First-principles data

Within DFT (r2SCAN), Na3Ho3HfS8 [R-3m] is found to have a formation energy of -2.08 eV per atom. Within DFT (r2SCAN), CoPd4Pt5 [P4/mmm] is found to have a size of the spin moment per cobalt atom with spin-orbit interaction included of 2.25 μ_B, a size of the spin moment per palladium atom with spin-orbit interaction included of 0.14 μ_B and a net spin magnetic moment including spin–orbit interaction of 3.72 μB per formula unit. Pd7InBi2As2 [C2/m] was studied in DFT (r2SCAN), where its N(E_F) equals 0.42 per eV per atom. Within hybrid DFT (HSE06), Y5AgS8 [I-4] is found to have a computed minimum direct band gap of 2.92 eV and a computed band-gap energy (incl. SOC) of 2.55 eV. NASICON Na4Zr2Si3O12 was studied in DFT (r2SCAN), where its K equals 96.3 GPa. Ca10Sb4O3 [I4/mmm] was studied in DFT (r2SCAN), where its Bader volume averaged over Ca sites equals 14.5 Å3, its Bader volume averaged over Sb sites equals 51.7 Å3 and its Bader volume averaged over O sites equals 16.1 Å3. C8H4N16O2 [P21/c] was studied in r2SCAN+rVV10, where its Bader volume averaged over C sites equals 6.7 Å3, its Bader volume averaged over H sites equals 3.7 Å3, its Bader volume averaged over O sites equals 12.4 Å3 and its Bader volume averaged over N sites equals 14.2 Å3. Within r2SCAN+rVV10, C22H26Cd2N8O18 [P-1] is found to have a hole effective mass m_h* at 6° from the b* axis of 8.7 m₀ and a hole eff. mass (5° from c) of 36 m₀.